| Crystal | Symmetry | Case | Method | Remark | Result |
|---|---|---|---|---|---|
| wurtzite AlN | P63mc | Ge on Al's site next to Y on Al's site, charge 0, spin 1/2, about C1 symmetry | HSE06 | this charge is never the stable one | net unpaired spin on all aluminum atoms combined 0.14 electrons; net unpaired spin on all germanium atoms combined 0.28 electrons; net unpaired spin on all nitrogen atoms combined 0.47 electrons; net unpaired spin on all yttrium atoms combined 0.12 electrons |
| sapphire (Al₂O₃) | - | ruthenium atom occupying an aluminum lattice site, spin-3/2 center with charge +2 and roughly C3 symmetry | HSE06 | - | net unpaired spin on all aluminum atoms combined 0.04 electrons; net unpaired spin on all oxygen atoms combined 0.86 electrons; net unpaired spin on all ruthenium atoms combined 2.10 electrons |